DFT results

We ran the Boltzmann equation for a metal (on r2SCAN's electron-phonon coupling, with PBEsol's spin-orbit correction) on famatinite-type Cu$_{3}$SbSe$_{4}$ and found that its electron mean free path λ at room temperature (r2SCAN, with any SOC correction) is 7.4 nm, its intrinsic (phonon-limited) resistivity ρ$_{e}$-ph at room temperature (r²SCAN plus SOC correction, if any) is 84.01 μΩ-cm, its r2SCAN square-wire resistivity ρ (w = 8 nm, T = 300 K, any SOC correction included) is 128.1 μΩ-cm, its Drude relaxation time at room temperature (r2SCAN, with any spin-orbit correction) is 20.3 fs, its ratio of worst-direction to best-direction resistivity in r2SCAN, after any SOC correction is 1.49 and its phonon-limited resistivity at room temperature along the most conductive direction (r2SCAN, with any spin-orbit correction) is 74.77 μΩ-cm.
When AgMg$_{2}$GaS$_{4}$ (silver magnesium gallium sulfide) (Pmn2$_{1}$) (temperature: 600, bands: hse06, carriers: holes, doping: 19) is calculated with AMSET without the carriers' screening of phonons (r2SCAN's bands fitted to HSE06's, with spin-orbit coupling), the Seebeck coefficient calculated with AMSET at 600 K and a hole concentration of 10¹⁹ cm⁻³ is 580 μV/K, the AMSET-calculated p-type power factor maximized over carrier concentration at 600 K is 3.3 μW/(cm K²), the maximum p-type power factor along the best axis at 600 K from AMSET is 4.2 μW/(cm K²), the ratio of the maximum p-type power factor along the best axis to the worst-axis power factor at the same carrier concentration (AMSET, 600 K) is 2.4 and the maximum p-type thermoelectric figure of merit at 600 K (assumed κ$_{L}$) is 0.18.
When FeCo5 (P-3m1) is calculated with r2SCAN, the modulus of elasticity in shear is 109 GPa and the Young modulus is 278 GPa.
When the (001) surface of AgInAl4Te8 (C2) is calculated with r2SCAN, the surface energy γ is 0.38 J/m2.